Relaxed structures from a DFT study of the aqueous cleavage of the Mo-O bond of MoO2(OH)-OMoO2OH (a cluster model of MoO3) by H3PO4; 1 further explicit water

They can include metastable forms and fragments. Learned potentials proposed many of the starting structures.

The reactants' complex (7 H, 2 Mo, 12 O and 1 P atoms, singlet), relaxed in B3LYP-D4 in a continuum of water:
22
pbc="F F F"
O -1.115 -1.094 1.829
Mo -0.982 0.533 2.437
O 0.708 0.94 2.645
O -1.785 0.641 3.949
O -1.775 1.739 1.179
Mo -1.811 1.954 -0.669
O -2.496 0.548 -1.381
O -2.747 3.309 -1.082
O -0.097 2.179 -1.32
O 0.317 -2.214 0.022
P 0.553 -1.457 -1.316
O 1.484 -2.391 -2.164
O 1.218 -0.123 -1.149
O -0.783 -1.373 -2.126
O 2.506 0.524 0.932
H 2.014 0.227 0.072
H 0.46 1.341 -1.343
H -0.257 -1.755 0.733
H 1.179 -3.305 -2.309
H -1.452 -0.693 -1.828
H 1.783 0.68 1.667
H 3.079 -0.211 1.22

The products' complex (7 H, 2 Mo, 12 O and 1 P atoms, singlet), relaxed in B3LYP-D4 in a continuum of water:
22
pbc="F F F"
O -0.769 2.328 1.25
Mo -0.757 0.979 2.364
O -1.537 -0.397 1.626
O 1.059 0.488 2.756
O -1.606 1.42 3.784
Mo 1.96 -1.008 -0.613
O 2.328 0.631 -0.899
O 3.155 -1.961 -1.341
O 1.99 -1.353 1.186
O -2.122 -1.339 -0.648
P -1.172 -0.973 -1.821
O -1.21 0.439 -2.285
O -1.6 -1.904 -3.012
O 0.268 -1.426 -1.384
O 0.131 2.245 -1.12
H 1.422 0.603 3.651
H 1.68 -0.644 1.848
H -1.885 -0.948 0.275
H -0.439 1.539 -1.615
H -1.67 -2.856 -2.812
H -0.25 2.31 -0.162
H 1.024 1.827 -1.028

An intermediate (7 H, 2 Mo, 12 O and 1 P atoms, singlet), relaxed in B3LYP-D4 in a continuum of water:
22
pbc="F F F"
O -1.056 2.673 -0.43
Mo -2 1.605 0.573
O -3.533 2.314 0.873
O -1.178 1.363 2.089
O -2.182 -0.097 -0.325
Mo -1.163 -1.251 -1.328
O -2.036 -1.754 -2.686
O -0.81 -2.644 -0.416
O 1.04 -0.012 2.121
O 2.735 0.371 -2.577
P 1.634 0.562 -1.473
O 1.129 2.025 -1.649
O 2.209 0.22 -0.151
O 0.431 -0.37 -1.88
O 0.24 -2.425 2.198
H -0.471 -2.553 2.847
H 0.214 0.571 2.127
H 2.475 0.593 -3.49
H 0.287 2.29 -1.141
H 1.491 0.102 1.213
H -0.172 -2.589 1.324
H 0.712 -0.993 2.18

An intermediate (7 H, 2 Mo, 12 O and 1 P atoms, singlet), relaxed in B3LYP-D4 in a continuum of water:
22
pbc="F F F"
O 0.409 -2.005 2.376
Mo -0.141 -0.313 2.854
O 1.167 0.786 2.726
O -0.68 -0.346 4.467
O -1.51 0.247 1.711
Mo -1.74 0.67 -0.131
O -1.355 2.324 -0.13
O -3.41 0.479 -0.32
O -1.654 0.909 -2.362
O 1.516 -2.079 0.037
P 0.904 -1.222 -1.021
O 0.822 -1.951 -2.423
O 1.7 0.053 -1.412
O -0.547 -0.807 -0.624
O 1.635 1.993 0.225
H 1.683 0.841 -0.736
H -0.808 1.276 -2.675
H 0.896 -2.087 1.48
H 0.559 -2.887 -2.383
H -1.775 0.078 -2.854
H 1.551 1.607 1.124
H 0.78 2.434 0.073

An intermediate (7 H, 2 Mo, 12 O and 1 P atoms, singlet), relaxed in B3LYP-D4 in a continuum of water:
22
pbc="F F F"
O 2.596 -1.003 -1.605
Mo 2.535 -0.318 -0.051
O 4.136 -0.123 0.461
O 1.673 -1.504 1.159
O 1.777 1.389 -0.083
Mo -0.054 1.884 -0.407
O 0.001 2.37 -2.027
O -0.198 3.335 0.464
O -2.177 1.652 -0.361
O -0.187 -0.2 -0.779
P -1.194 -1.357 -0.721
O -0.789 -2.298 0.472
O -2.609 -0.886 -0.623
O -0.953 -2.301 -1.975
O -0.391 0.908 1.75
H -1.266 -1.942 -2.824
H -2.502 0.692 -0.449
H 0.095 0.077 1.901
H 0.135 -2.128 0.808
H 2.117 -1.775 1.983
H -0.141 1.495 2.481
H -2.605 2.033 0.425

An intermediate (7 H, 2 Mo, 12 O and 1 P atoms, singlet), relaxed in B3LYP-D4 in a continuum of water:
22
pbc="F F F"
O 2.388 0.351 -1.442
Mo 1.116 -0.647 -2.101
O -0.203 0.372 -2.626
O 1.726 -1.515 -3.443
O 0.461 -1.853 -0.733
Mo -0.81 -1.391 1.25
O -0.291 -2.933 1.71
O -1.749 -0.84 2.544
O -2.169 -1.373 -0.081
O 0.96 1.915 2.876
P 0.722 1.5 1.376
O -0.499 2.202 0.892
O 2.049 1.849 0.633
O 0.599 -0.056 1.292
O -1.939 1.242 -0.959
H 2.217 1.306 -0.212
H -1.978 -1.884 -0.89
H 1.767 1.564 3.295
H -2.279 0.371 -0.627
H 0.55 -2.809 -0.893
H -1.256 0.978 -1.677
H -1.382 1.651 -0.184

An intermediate (7 H, 2 Mo, 12 O and 1 P atoms, singlet), relaxed in B3LYP-D4 in a continuum of water:
22
pbc="F F F"
O -1.967 -0.24 -1.6
Mo -0.519 0.38 -2.286
O -0.843 1.922 -2.911
O 0.091 -0.695 -3.69
O 0.747 0.526 -0.951
Mo 1.337 -1.601 0.468
O 0.515 -2.333 -0.821
O 1.857 -2.868 1.459
O 2.976 -0.841 -0.045
O -1.624 -0.4 3.386
P -1.219 0.06 1.933
O -1.148 1.537 1.881
O -2.296 -0.615 1.015
O 0.156 -0.619 1.616
O 0.998 2.496 0.557
H -0.024 -1.661 -3.623
H 2.955 -0.229 -0.805
H -1.71 -1.36 3.525
H 0.204 2.289 1.115
H -2.19 -0.487 0.031
H 0.899 1.398 -0.375
H 0.805 3.34 0.12

An intermediate (7 H, 2 Mo, 12 O and 1 P atoms, singlet), relaxed in B3LYP-D4 in a continuum of water:
22
pbc="F F F"
O 0.657 2.21 1.16
Mo -0.537 2.272 -0.111
O -1.217 3.84 -0.11
O 0.227 2.028 -1.642
O -2.13 1.071 0.18
Mo -2.18 -1.014 0.272
O -3.604 -0.912 1.177
O -2.638 -1.471 -1.284
O -1.439 -2.601 1.078
O 1.126 -2.355 1.183
P 1.236 -0.998 0.435
O 1.989 0.014 1.345
O 2.055 -1.268 -0.838
O -0.161 -0.442 0.13
O 2.509 0.712 -2.273
H 2.295 -0.427 -1.445
H -1.904 -2.964 1.853
H 0.158 -2.644 1.261
H 3.276 1.223 -1.967
H -2.988 1.513 0.322
H 1.716 1.278 -2.086
H 1.554 0.936 1.359

The products' complex (7 H, 2 Mo, 12 O and 1 P atoms, singlet), relaxed in B3LYP-D4 in a continuum of water:
22
pbc="F F F"
O -0.067 -2.451 -0.01
Mo 0.072 -2.285 1.695
O 0.047 -3.819 2.434
O 1.687 -1.489 2.139
O -1.364 -1.305 2.317
Mo 0.926 1.695 0.189
O 0.21 1.742 1.721
O 1.366 3.289 -0.16
O 2.416 0.603 0.673
O -1.764 -0.961 -1.457
P -1.99 0.419 -0.739
O -2.528 0.328 0.64
O -3.018 1.174 -1.66
O -0.636 1.186 -0.842
O 1.875 1.127 -1.901
H -2.745 1.319 -2.584
H 2.024 -0.724 1.586
H -1.117 -1.559 -0.989
H 1.765 0.194 -2.152
H -1.824 -0.645 1.701
H 3.154 0.525 0.043
H 1.51 1.637 -2.644

The reactants' complex (7 H, 2 Mo, 12 O and 1 P atoms, singlet), relaxed in B3LYP-D4 in a continuum of water:
22
pbc="F F F"
O 0.012 2.862 -0.292
Mo -1.489 2.555 0.477
O -2.323 4.016 0.685
O -1.164 1.775 2.116
O -2.463 1.342 -0.582
Mo -2.266 -0.481 -1.034
O -1.026 -0.651 -2.198
O -3.703 -1.112 -1.679
O -1.829 -1.425 0.487
O 0.305 -0.353 1.593
P 1.626 -0.297 0.893
O 1.653 0.675 -0.34
O 2.693 0.18 1.953
O 2.146 -1.645 0.338
O 1.011 -2.554 -1.732
H -0.541 0.981 2.049
H -0.968 -1.135 0.932
H 1.62 -2.597 -2.486
H 1.094 1.495 -0.292
H 3.603 0.291 1.624
H 1.688 -2.016 -0.52
H 0.32 -1.907 -1.991

The reactants' complex (7 H, 2 Mo, 12 O and 1 P atoms, singlet), relaxed in B3LYP-D4 in a continuum of water:
22
pbc="F F F"
O 0.367 2.308 -0.714
Mo 0.975 1.063 -2.069
O 0.464 1.522 -3.618
O 2.614 1.499 -2.01
O 1.155 -0.84 -1.941
Mo 1.301 -2.167 -0.651
O 2.027 -1.5 0.756
O 2.247 -3.458 -1.22
O -0.383 -2.795 -0.21
O 0.37 -0.299 2.501
P -0.992 0.213 1.912
O -1.926 0.365 3.168
O -0.865 1.708 1.491
O -1.522 -0.666 0.826
O -1.201 0.384 -1.66
H -0.408 1.899 0.606
H -0.922 -2.095 0.276
H 1.003 -0.723 1.856
H -1.36 -0.027 -0.772
H 1.029 2.968 -0.441
H -1.853 1.1 -1.739
H -2.119 -0.457 3.654
